Simulation summary

Crystal; Space group; Functional; Magnetic moment per atom [μ_B/atom]
Cu5V2O10; P21/c; r2SCAN+U; 0.0